Crystal, Theory, Energy relative to the initial configuration [eV]
"Si: the Si(001) surface with 1 Al and 3 H added, structure 2608ea", PBEsol, 0.63